Simulation summary

Within r2SCAN, the point defect Vac_Mo[0] in 2H-MoSe₂ in No. 194 (24-atom supercell, Mo-rich conditions) (remark: doubtful: it includes the strain energy of another functional's geometry) is found to have a defect formation enthalpy ΔHf of 5.6 eV.
A neutral S vacancy (site 1 of 4) in NbWS4 in R3m (24-atom cell, from the pure elements) was studied in vdW-DF (remark: doubtful: it includes the strain energy of another functional's geometry), where its defect formation enthalpy ΔHf equals 3.0 eV.
The point defect Ge_Sn[0] (site 1 of 4) in Sn₄Ge₇Si in No. 156 (36-atom supercell, referenced to the pure elements) was studied in PBEsol, where its defect formation enthalpy ΔHf equals -0.1 eV.
Within LDA, the point defect Vac_Ge[0] (site 1 of 4) in Ge₂Si₃ in No. 160 (40-atom supercell, Ge-rich conditions) (remark: doubtful: it includes the strain energy of another functional's geometry) is found to have a defect formation enthalpy ΔHf of 3.4 eV.
Within PW91, a neutral Si-on-Ge antisite in V6GeSi in Pm-3 (32-atom cell, from the pure elements) (remark: doubtful: it includes the strain energy of another functional's geometry) is found to have a defect formation enthalpy ΔHf of -0.5 eV.
Within PBE, the point defect Vac_Ag[0] in InAgSe₂ in No. 129 (32-atom supercell, referenced to the pure elements) (remark: doubtful: it includes the strain energy of another functional's geometry) is found to have a defect formation enthalpy ΔHf of 0.4 eV.
A neutral Au-on-Sn antisite (next to 3 Au and 3 Cu) in AuCuSn2 in P-6m2 (32-atom cell, from the pure elements) was studied in PBEsol (remark: doubtful), where its defect formation enthalpy ΔHf equals 0.7 eV.
Within PET-MAD-S 1.6 (machine-learned potential), a neutral Si vacancy (next to 1 Ge and 3 Sn) in Sn3Si8Ge in P31m (36-atom cell, from the pure elements) is found to have a defect formation enthalpy ΔHf of 1.4 eV.